{"formula": "3-layer stack of GaSe in AbbA CaaC AccA stacking", "case": "sites lettered from the bottom, anions in capitals", "xc": "rev-vdW-DF2 with spin-orbit coupling", "remark": "not checked against measurements", "contribution of layer 2 from the bottom to the conduction band minimum [%]": 38, "contribution of layer 3 from the bottom to the conduction band minimum [%]": 31}
{"formula": "elementary step SiCl₂F₂* + * → SiCl₂F* + F* on NbSi₂(101̄2) with Si termination", "xc": "harmonic transition-state theory on r2SCAN+rVV10//rev-vdW-DF2", "remark": "the same calculation in rev-vdW-DF2 missed its lab check on barriers", "log10 of the forward rate constant in s⁻¹ at 200 °C": 2.5, "log10 of the forward rate constant in s⁻¹ at 300 °C": 4.2, "log10 of the forward rate constant in s⁻¹ at 400 °C": 5.3, "log10(k_rev/s⁻¹) at 300 °C, per site at unit coverages": 1.0, "log10 of the reactive uptake coefficient per gas-surface collision at T = 300 °C": -9.3}
{"formula": "isolated system of one neutral oxygen atom and one neutral manganese atom", "case": "lowest electronic state found, head-on collision, by centre-of-mass energy", "xc": "scalar-relativistic LDA", "remark": "not checked against measurements", "r_min at 1000 eV [Å]": 0.3712, "r_min at 3000 eV [Å]": 0.2306}
{"formula": "dissociative electron capture by gaseous AsHF to give AsH + F⁻", "xc": "PBE0-D3(BJ)//ωB97X-D3(BJ)", "remark": "not checked against measurements", "thermochemical threshold at 0 K [eV]": 0.92}